Calculated properties

With r2SCAN+U + SOC, we obtain for holes in SrNiF6 (R-3m) a highest power factor over relaxation time (300 K) of 10 ×10¹⁰ W/(m K² s), a highest power factor over relaxation time (600 K) of 21 ×10¹⁰ W/(m K² s) and a highest power factor over relaxation time (900 K) of 25 ×10¹⁰ W/(m K² s).

With r²SCAN, we obtain for LaPt5 (P6/mmm) a superconducting temperature at other mu star (0.10) of 0.80 K and a superconducting temperature at other mu star (0.16) of 0.17 K.

With r2SCAN+rVV10, we obtain for PtGeS4 (No. 12) (600 K) a frequency below which heat is carried in 100 nm grains (50%) of 81 cm-1 and a frequency below which heat is carried in 100 nm grains (90%) of 160 cm-1.

With r2SCAN+rVV10, we obtain for bismuth telluride (Bi2Te3) (No. 160) (300 K) a cubic forces at classical thermal displacements percent of harmonic of 21, a four phonon percent of heat carrying phonons scattering of 8 and a tunnelling percent of conductivity of 3.

With r2SCAN + SOC, we obtain for LaBi5O9 (Cm) a undoped conductivity over relaxation time (best conducting, 900 K) of 0.00088 ×10¹⁸ per Ω m s, a undoped conductivity over relaxation time (second, 900 K) of 0.00055 ×10¹⁸ per Ω m s and a undoped conductivity over relaxation time (third, 900 K) of 2.9e-05 ×10¹⁸ per Ω m s.

With r2SCAN and r2SCAN+rVV10, we obtain for Tl3AsSe3 (R3m) (remark: signs depend on the cell's orientation) an electrons' part of the Pockels coefficient (r51) of 2.45 pm/V, an electrons' part of the Pockels coefficient (r33) of 1.98 pm/V, an electrons' part of the Pockels coefficient (r13) of 2.14 pm/V and an electrons' part of the Pockels coefficient (r22) of 0.64 pm/V.

Calculations on valence-band holes in CaZnS2O8 (No. 12) with r2SCAN + SOC yield a Seebeck coefficient at 600 K (doping 1e+18 per cm³) of 783 μV/K, a Seebeck coefficient at 600 K (doping 1e+19 per cm³) of 584 μV/K, a Seebeck coefficient at 600 K (doping 1e+20 per cm³) of 388 μV/K and a Seebeck coefficient at 600 K (doping 1e+21 per cm³) of 210 μV/K.

With r²SCAN, we obtain for Ir3ThB2 (No. 191) a rms displacement along one axis at 298 K (Th) of 0.071 Å, a rms displacement along one axis at 298 K (Ir) of 0.073 Å and a rms displacement along one axis at 298 K (B) of 0.084 Å.

With r²SCAN, we obtain for Al4CoNd (No. 51) a plasma energy of 2.0 eV, a root mean square Fermi speed of 0.33 ×10⁶ m/s, a coupling weighted logarithmic mean phonon energy of 19 meV, a coupling weighted root mean square phonon energy of 24 meV, a lambda times mean square phonon energy of 140 meV² and a phonon energy below which half of lambda lies of 23 meV.

Calculations on YBiO4 (P21/c) (at 300 K) with r²SCAN yield a cubic forces at classical thermal displacements percent of harmonic of 15, a four phonon percent of heat carrying phonons scattering of 13 and a tunnelling percent of conductivity of 14.

Calculations on holes in AgTi2(PO4)3 (R-3c) with HSE06 + SOC yield a Seebeck coefficient at 900 K (doping 1e+18 per cm³) of 801 μV/K, a Seebeck coefficient at 900 K (doping 1e+19 per cm³) of 603 μV/K, a Seebeck coefficient at 900 K (doping 1e+20 per cm³) of 405 μV/K and a Seebeck coefficient at 900 K (doping 1e+21 per cm³) of 206 μV/K.

With HSE06 + SOC, we obtain for valence-band holes in PbFCl-type lanthanum fluorosulfide a Seebeck coefficient at 600 K (doping 1e+18 per cm³) of 694 μV/K, a Seebeck coefficient at 600 K (doping 1e+19 per cm³) of 496 μV/K, a Seebeck coefficient at 600 K (doping 1e+20 per cm³) of 302 μV/K and a Seebeck coefficient at 600 K (doping 1e+21 per cm³) of 137 μV/K.

With r²SCAN, we obtain for CuAlSeS (Cc) an elastic constant (C46) of 0.3 GPa.

Calculations on mobile electrons in C6H12CaO14P2 (No. 2) with HSE06 + SOC yield a Seebeck coefficient at 600 K (doping 1e+18 per cm³) of -705 μV/K, a Seebeck coefficient at 600 K (doping 1e+19 per cm³) of -507 μV/K, a Seebeck coefficient at 600 K (doping 1e+20 per cm³) of -308 μV/K and a Seebeck coefficient at 600 K (doping 1e+21 per cm³) of -108 μV/K.

Calculations on TaTiC2 (No. 123) with r²SCAN yield a mean linear thermal expansion (100 K) of 2.4 ppm/K, a mean linear thermal expansion (200 K) of 4.5 ppm/K, a mean linear thermal expansion (300 K) of 5.7 ppm/K, a mean linear thermal expansion (400 K) of 6.4 ppm/K, a mean linear thermal expansion (500 K) of 6.8 ppm/K and a mean linear thermal expansion (700 K) of 7.2 ppm/K.

With r2SCAN+rVV10 and r2SCAN, we obtain for In2Li2GeSe6 (No. 9) (remark: signs depend on the cell's orientation) a piezoelectric strain coefficient (d11) of 7.5 pC/N, a piezoelectric strain coefficient (d12) of -4.9 pC/N, a piezoelectric strain coefficient (d13) of 0.1 pC/N, a piezoelectric strain coefficient (d15) of 7.2 pC/N, a piezoelectric strain coefficient (d24) of 9.7 pC/N and a piezoelectric strain coefficient (d26) of -8.4 pC/N.